## gaseous TeS⁻, doublet, anion of: tellurium monosulfide
ωB97X-D3(BJ) results
Te–S interatomic distance: 2.301 Å